Compound  Case  Method  Remark  Result
hydroxylated monoclinic HfO₂(1̄11) surface (2.3 terminal OH/nm², 2.3 bridging OH/nm²)  surface Hf atom (bonded to 6 O, and to O of the adsorbate; 1.7 Å below the adsorbate-free surface's top heavy atom) beside the adsorbed product of the step O-HfCl3* + H2O → O-HfCl2(OH)* + HCl (earlier: HfCl4 binds at O-H and loses Cl as HCl), coverage 0.76 × 10¹⁴ cm⁻²  PBEsol ΔSCF on r²SCAN+rVV10 geometries  its lab check passed, but had no case like this; its calibration, in a metal, may not carry over; the product may have lower forms; less sure for a transition metal in a compound  core-level Hf 4f7/2 binding energy (from the vacuum level of the adsorbate-free surface, calibrated to one measured line) 21.05 eV
α-cristobalite SiO2(101) with 4.9 single silanols per nm²  Hf atom (bonded to 4 Cl, and to 2 O of the surface) of intact adsorbed HfCl4, coverage 0.61 per nm²  HSE06 ΔSCF on r²SCAN+rVV10 geometries  its lab check passed, but had no case like this; its calibration, in a metal, may not carry over; less sure for a transition metal in a compound  core-level Hf 4f7/2 binding energy (from the vacuum level of the adsorbate-free surface, calibrated to one measured line) 23.49 eV
bare (111)-oriented rhodium surface  Hf atom (in C6H18HfN3; bonded to 3 N, and to 3 Rh of the surface) of the adsorbed product of the step Hf(NMe2)4 → Hf(NMe2)3* + NMe2*, coverage 1.01 × 10¹⁴ cm⁻²  RPBE ΔSCF on r²SCAN+rVV10 geometries  its lab check passed, but had no case like this; its calibration, in a metal, may not carry over; the product may have lower forms; less sure for a transition metal in a compound  core-level Hf 4f7/2 binding energy (from the Fermi level, calibrated to one measured line) 14.88 eV
Mo(110)-(2×1) with 0.5 ML of O in threefold hollow sites  Hf atom (bonded to 4 I, and to 2 O of the surface) of intact adsorbed HfI4, coverage 0.89 × 10¹⁴ cm⁻²  RPBE ΔSCF on r²SCAN+rVV10 geometries  its lab check passed, but had no case like this; its calibration, in a metal, may not carry over; less sure for a transition metal in a compound  core-level Hf 4f7/2 binding energy (from the Fermi level, calibrated to one measured line) 15.95 eV
β-Si₃N₄ (0001) with surface densities of 6.0 nm⁻² for NH₂ and 6.0 nm⁻² for NH  Hf atom (in HfI3; bonded to 3 I, and to 4 N of the surface) of the adsorbed product of the step N-H* + HfI4 → N-HfI3* + HI, coverage 0.67 × 10¹⁴ cm⁻²  r²SCAN ΔSCF on r²SCAN+rVV10 geometries  its lab check passed, but had no case like this; its calibration, in a metal, may not carry over; the product may have lower forms; less sure for a transition metal in a compound  core-level Hf 4f7/2 binding energy (from the vacuum level of the adsorbate-free surface, calibrated to one measured line) 20.18 eV
(101̄0) surface of AlN with one OH group bound to each outermost aluminum atom and one hydrogen atom to each outermost nitrogen atom  Hf atom (in Cl3Hf; bonded to 3 Cl, and to 2 O of the surface) of the adsorbed product of the step O-H* + HfCl4 → O-HfCl3* + HCl, coverage 1.08 × 10¹⁴ cm⁻²  r²SCAN ΔSCF on r²SCAN+rVV10 geometries  its lab check passed, but had no case like this; the surface is metastable, as it has a lower form; its calibration, in a metal, may not carry over; the product may have lower forms; less sure for a transition metal in a compound  core-level Hf 4f7/2 binding energy (from the vacuum level of the adsorbate-free surface, calibrated to one measured line) 21.71 eV
dimerized Si(100) (2×1) fully covered by OH/H pairs, one per dimer, with the OH groups in line along one side of the row  Hf atom (in C9H24HfN3; bonded to 3 N, and to O of the surface) of the adsorbed product of the step O-H* + Hf(NEtMe)4 → O-Hf(NEtMe)3* + HNEtMe, coverage 0.85 × 10¹⁴ cm⁻²  HSE06 ΔSCF on r²SCAN+rVV10 geometries  its lab check passed, but had no case like this; its calibration, in a metal, may not carry over; the product may have lower forms; less sure, as electrons probably drifted into a level that the hole pulls down; less sure for a transition metal in a compound  core-level Hf 4f7/2 binding energy (from the vacuum level of the adsorbate-free surface, calibrated to one measured line) 20.06 eV
hydroxylated wurtzite ZnO(0001) (5.6 bridging OH/nm²)  Hf atom (in Cl3Hf; bonded to 3 Cl, and to 2 O of the surface) of the adsorbed product of the step O-H* + HfCl4 → O-HfCl3* + HCl, coverage 0.92 × 10¹⁴ cm⁻²  HSE06 ΔSCF on r²SCAN+rVV10 geometries  its lab check passed, but had no case like this; the slab has an unscreened polarization field; the slab's own field lowers the top's lines by roughly 0.2 eV against the substrate's; its calibration, in a metal, may not carry over; the product may have lower forms; less sure for a transition metal in a compound  core-level Hf 4f7/2 binding energy (from the vacuum level of the adsorbate-free surface, calibrated to one measured line) 19.30 eV